Simulation summary

According to r2SCAN+rVV10, KPrSiS₄ (space group P2₁) (temperature: 300 K) has a phonon frequency at 50% of cumulative κ_lat (grain size 100 nm) of 39 cm-1 and a phonon frequency at 90% of cumulative κ_lat (grain size 100 nm) of 193 cm-1.